Simulation summary

crystal; space group; method; remark; average electron effective mass [m₀]
BaSnSeO6; P312; AM05; -; 0.52
Ru3As7P5; P1; DFT-PBEsol; -; 0.39
MgV2S5O; Cm; DFT-r2SCAN; doubtful; 2.59
ZrSn3S6Se2; R-3m; DFT-r2SCAN; -; 0.42
Sr2SiGeO6; P2_1; DFT-PBEsol; -; 0.43
HgZn3S3Se; P3m1; optB88-vdW+U; -; 0.13
ZrGeO4; Cmmm; DFT-PBEsol; -; 0.37
MgCdZn2Te4; R3m; r²SCAN+D3(BJ)-ATM; -; 0.13
Ca2AlTaO6; Fm-3m; r²SCAN+rVV10; -; 0.78
POBr; P4/nmm; HSE06+D3(BJ); -; 0.20
Fr4ZnAs2; R-3m; DFT-r2SCAN; -; 0.22
SrLuAgSe3; Cmcm; DFT-r2SCAN; -; 0.61
Na2AcYTe2S2; P2/m; r²SCAN+D3(BJ); doubtful; 0.51
KN3; R-3m; DFT-r2SCAN; -; 1.05
aluminum orthoniobate (AlNbO4); Cmmm; DFT-r2SCAN; -; 0.93
Ti2SnO6; Ima2; MS0; -; 1.27
KRbS; P42/mmc; DFT-r2SCAN; -; 0.37
LiCuGa2SeS3; P1; rMS-RPBEl; -; 0.23
tristrontium diarsenide (Sr3As2); P-3m1; PBEsol+D3; -; 0.15
Mg2RuH6; Fm-3m; DFT (LDA); -; 0.70
YAgS2; P2/m; DFT-r2SCAN; doubtful; 0.82
B4P2AsSb; P-4m2; DFT-PBEsol; -; 0.30
GaAl3BP5; R3m; DFT-r2SCAN; -; 0.22
Ba4PCl5; Immm; DFT-r2SCAN; -; 0.54
AlScGe2O7; C2; DFT (LDA); -; 0.43
SrNbSbO6; Cm; DFT-PBEsol; -; 0.71
Pb2Sn2SeTe3; R-3m; MS1; doubtful: the gap is so narrow that the bands may be inverted; 0.11
AgPbBr3; Pm; r²SCAN+rVV10; doubtful; 0.35
Ga4AlAs3Sb2; R3m; HISS; -; 0.08
CsRbLiAlH6; P3m1; DFT-PBEsol; -; 0.44
Na2TlInCl4; P2/m; DFT-r2SCAN; doubtful; 0.62
NaRbSe; P4/nmm; PBEsol+SOC; -; 0.24